Simulation summary

crystal & space group & case & method & remark & top optical phonon [cm-1] \\
\hline
tetragonal MnFePd$_{2}$ & I4/mmm & - & PBEsol & not the ground state; doubtful: it relaxed to a cell whose proportions differ from the given one's by over 8%; without LO-TO splitting & 245 \\
monoclinic CCl$_{3}$F$_{3}$Si & C2/m & pressurized to 6 GPa & PET-MAD-S 1.6+D3(BJ) (machine-learned potential) & without LO-TO splitting & 1185 \\
tetragonal RhAu$_{3}$Cu$_{4}$ & I4/mmm & - & HISS & without LO-TO splitting & 215 \\
Ag2MgSnSe2Te2 & C2 & - & PET-OMat-S (machine-learned potential) & without LO-TO splitting & 259 \\
monoclinic Cs$_{4}$CdZnSn$_{2}$ & C2/m & - & SG4 & without LO-TO splitting & 217 \\
monoclinic C$_{20}$F$_{18}$ & C2 & - & rVV10 & without LO-TO splitting & 1619 \\
trigonal In$_{2}$Al$_{4}$As$_{3}$Sb$_{3}$ & P3m1 & - & PET-OMAD-S+D3(BJ) (machine-learned potential) & without LO-TO splitting & 362 \\
cubic NaReF$_{6}$ & Fm$\bar{3}$m & - & PBEsol & without LO-TO splitting & 688 \\